DFT-HSE06 run on InCoSc3 in P63/mmc, No. 194, (10-10) surface, 5.9-Å-thick slab finished: density of states within about 0.2 eV of the Fermi energy = 0.992 states/eV per atom
DFT-r2SCAN run on Zr2N in I41/amd, No. 141, (001) surface, 4.8-Å-thick slab finished: density of states within about 0.2 eV of the Fermi energy = 0.612 states/eV per atom
HISS run on PdCo3 in P63/mmc, No. 194, (0001) surface, 8.2-Å-thick slab finished: density of states within about 0.2 eV of the Fermi energy = 0.227 states/eV per atom
DFT-PBEsol run on Sr2AlO4 in I4/mmm, (001) surface, 18.7 Å film finished: density of states within about 0.2 eV of the Fermi energy = 1.073 states/eV per atom
DFT-r2SCAN run on Pd2Pt3, (110) slab, roughly 8 Å in thickness, a {100} face of the cubic parent, outermost palladium substituted with nickel finished: density of states within about 0.2 eV of the Fermi energy = 1.117 states/eV per atom, DOS spin polarization near EF = -30.26 %, maximum local spin moment = 1.244 Bohr magnetons
DFT-r2SCAN run on GaRh2CaGe in I4mm, No. 107, (100) surface, 6.2-Å-thick slab finished: density of states within about 0.2 eV of the Fermi energy = 0.624 states/eV per atom
r2SCAN+SOC run on GaPtLa2 in P21/m, No. 11, (010) surface, 10.8-Å-thick slab finished: density of states within about 0.2 eV of the Fermi energy = 0.858 states/eV per atom
DFT-PBEsol run on Hf5Se4 in I4/m, No. 87 finished: density of states within about 0.2 eV of the Fermi energy = 0.456 states/eV per atom, VRH shear modulus G = 52.40 GPa, VRH Young's modulus = 133.1 GPa, single-crystal elastic constant C11 = 140.9 GPa, single-crystal elastic constant C12 = 61.23 GPa, single-crystal elastic constant C13 = 75.66 GPa
DFT-r2SCAN run on Sn2Au3Pd2 in C2/m, No. 12, (001) surface, 7.7-Å-thick slab finished: density of states within about 0.2 eV of the Fermi energy = 0.368 states/eV per atom
DFT-HSE06 run on MoScC2, (11-20) slab, ~8 Å thick, indexed on the ordered crystal's axes, outermost Sc replaced by Hf finished: density of states within about 0.2 eV of the Fermi energy = 0.213 states/eV per atom, DOS spin polarization near EF = 91.86 %, maximum local spin moment = 0.968 Bohr magnetons
r2SCAN+D3(BJ) run on Ca5PdAg4 in P4/mmm, (101) surface, 10.6 Å film finished: density of states within about 0.2 eV of the Fermi energy = 0.530 states/eV per atom
r2SCAN+SOC run on Cu4Pt5W in P4/mmm, No. 123, (110) surface, 7.8-Å-thick slab finished: density of states within about 0.2 eV of the Fermi energy = 0.652 states/eV per atom
DFT-r2SCAN run on WZrO4 in I41/amd, No. 141, (110) surface, 3.5-Å-thick slab finished: density of states within about 0.2 eV of the Fermi energy = 0.646 states/eV per atom
WC run on La3PAs2 in Immm, No. 71 finished: density of states within about 0.2 eV of the Fermi energy = 0.110 states/eV per atom
DFT (LDA) run on PdRh4Ti5 in P4/mmm, No. 123 finished: density of states within about 0.2 eV of the Fermi energy = 1.245 states/eV per atom
DFT-HSE06 run on Y8Ti in I4/mmm, (100) surface, 10.4 Å film finished: density of states within about 0.2 eV of the Fermi energy = 1.344 states/eV per atom
DFT-PBEsol run on Ag2YBa in P4/mmm, No. 123, (110) surface, 8.0-Å-thick slab finished: density of states within about 0.2 eV of the Fermi energy = 1.033 states/eV per atom
DFT-PBEsol run on Pt3SeTe5 in P31m, No. 157, (10-10) surface, 6.0-Å-thick slab finished: density of states within about 0.2 eV of the Fermi energy = 0.476 states/eV per atom
DFT-HSE06 run on LaRu2GeN in Cmcm finished: density of states within about 0.2 eV of the Fermi energy = 0.350 states/eV per atom
DFT (LDA) run on Li2RuBr6 in P-31m finished: density of states within about 0.2 eV of the Fermi energy = 0.603 states/eV per atom, DOS spin polarization near EF = -83.90 %, maximum local spin moment = 1.281 Bohr magnetons
DFT-PBEsol run on Hg2Ca in P6/mmm, No. 191 finished: density of states within about 0.2 eV of the Fermi energy = 0.472 states/eV per atom, Fermi-surface average of vF = 6.042 10⁵ m/s
DFT-PBEsol run on PdAuIn2 in Fm-3m, (110) surface, 11.7 Å film (remark: doubtful) finished: density of states within about 0.2 eV of the Fermi energy = 0.313 states/eV per atom
HSE12s run on Ga2HfY2 in P4/mbm, No. 127 (remark: doubtful) finished: density of states within about 0.2 eV of the Fermi energy = 0.455 states/eV per atom
vdW-DF2 run on Au3BaGe, (100) slab, ~12 Å thick, indexed on the ordered crystal's axes, outermost Au replaced by Ag finished: density of states within about 0.2 eV of the Fermi energy = 0.512 states/eV per atom